Calculated properties

r²SCAN predicts that a neutral Au-on-Cu antisite in Au6Cu2Ga [C2/m] (36-atom cell) has a D(E) averaged from about 0.4 eV below to about 0.4 eV above E<sub>F</sub> of 0.280 states/eV per atom.